| compound | system | functional | mean adsorption energy per adsorbate (negative if bound) (0.9 per nm²) [eV] | mean adsorption energy per adsorbate (negative if bound) (1.7 per nm²) [eV] | mean adsorption energy per adsorbate (negative if bound) (2.6 per nm²) [eV] | mean adsorption energy per adsorbate (negative if bound) (3.4 per nm²) [eV] |
|---|---|---|---|---|---|---|
| CH2CHCHCH2 adlayer on the Rh(100) surface | periodic surface cell of 1.16 square nanometres | optB88-vdW//rev-vdW-DF2 | -2.64 | -2.61 | -2.53 | -2.43 |